Calculated properties

Task: estimate the r2SCAN meta-GGA result for the (010) surface of RbV3O8 [P21/m] (ending in VO over O).
Answer: displacement of surface oxygen atoms away from the middle of the slab 0.85 Å and displacement of surface vanadium atoms away from the middle of the slab -0.25 Å

Task: estimate the r2SCAN meta-GGA result for the TiRhIrZn(100) surface [F-43m] (terminated by half a plane of RhIr, with TiZn beneath).
Answer: displacement of surface iridium atoms away from the middle of the slab -0.24 Å and displacement of surface rhodium atoms away from the middle of the slab -0.24 Å

Task: estimate the r2SCAN meta-GGA result for the Ca3Mg2Cu2As4(10-12) surface [P-3m1] (terminated by half a plane of Ca, with Cu beneath).
Answer: displacement of surface calcium atoms away from the middle of the slab -0.54 Å

Q: What does r2SCAN meta-GGA give for the zeta-CoZn13(100) surface (Zn-terminated, with 2 Zn beneath)?
A: The displacement of surface zinc atoms away from the middle of the slab is -0.26 Å.

Task: estimate the r2SCAN+rVV10 result for the Cd7ZnTe8(110) surface [F-43m] (Te-terminated, with half a plane of Cd4Te2 and Cd3ZnTe4 beneath).
Answer: displacement of surface tellurium atoms away from the middle of the slab -0.01 Å

Q: What does r2SCAN meta-GGA give for the Be2Sn2AsP3(100) surface [C2] (terminated by half a plane of P, with BeSn beneath)?
A: The displacement of surface phosphorus atoms away from the middle of the slab is -0.03 Å.

Q: What does r2SCAN meta-GGA give for the Ba4SrCa8(0001) surface [R-3m] (Ba-terminated, with Ca and Ca beneath)?
A: The displacement of surface barium atoms away from the middle of the slab is 0.13 Å.

Q: What does r2SCAN+rVV10 give for the SmSbTe(100) surface [P4/nmm] (terminated by half a plane of SmSbTe, with SmSbTe beneath)?
A: The displacement of surface samarium atoms away from the middle of the slab is -0.38 Å, the displacement of surface antimony atoms away from the middle of the slab is -0.11 Å and the displacement of surface tellurium atoms away from the middle of the slab is 0.10 Å.

Q: What does r2SCAN meta-GGA give for the (011) surface of Ge(SeO3)2 [P21/c] (ending in O over Se and O)?
A: The displacement of surface oxygen atoms away from the middle of the slab is -1.67 Å.

Q: What does r2SCAN+rVV10 give for the Cu2CdSnTe4(101) surface [I-42m] (terminated by half a plane of Cd, with Te beneath)?
A: The displacement of surface cadmium atoms away from the middle of the slab is -1.74 Å.

Task: estimate the r2SCAN meta-GGA result for the La3NbO7(011) surface [C2221] (O-terminated, with O and O beneath).
Answer: displacement of surface oxygen atoms away from the middle of the slab -0.11 Å

Task: estimate the r2SCAN meta-GGA result for the (31-1) surface of Gd2Mo2C3 [C2/m] (ending in Mo over Gd2C3).
Answer: displacement of surface molybdenum atoms away from the middle of the slab -0.26 Å

Task: estimate the r2SCAN+rVV10 result for the Sb2AsSe2(100) surface [C2/m] (Se-terminated, with Sb and As beneath).
Answer: displacement of surface selenium atoms away from the middle of the slab 0.03 Å

Q: What does r2SCAN meta-GGA give for the Pt3Ga(101) surface [I4/mcm] (Pt-terminated, with PtGa beneath)?
A: The displacement of surface platinum atoms away from the middle of the slab is -0.10 Å.

Q: What does r2SCAN meta-GGA give for the YFeSi(001) surface [P4/nmm] (Y-terminated, with Si beneath)?
A: The displacement of surface yttrium atoms away from the middle of the slab is -0.06 Å.

Q: What does r2SCAN meta-GGA give for the Ti6C5(10-1) surface [C2/m] (Ti-terminated, with Ti4C5 beneath)?
A: The displacement of surface titanium atoms away from the middle of the slab is -0.10 Å.